Computed values

Task: estimate the WC result for the (010) monoclinic Ba2CaO6Ta surface (C2/m) (slab thickness = 8.9 Å) (remark: doubtful).
Answer: work function Φ 5.45 eV

Q: What does DFT (PBEsol) give for the (100) surface of NbWMo4 (Cmm2) (6.3 Å film)?
A: The work function Φ is 4.02 eV.

Q: What does HSE12 give for a thin (10-10)-oriented layer of CuPt2Si2Sr (ca. 11 Å thick, in the ordered crystal's own setting)?
A: The work function Φ is 4.57 eV.

Task: estimate the vdW-DF2 result for the (110) surface of Pt4Sn (I4/m) (8.9 Å film).
Answer: work function Φ 5.07 eV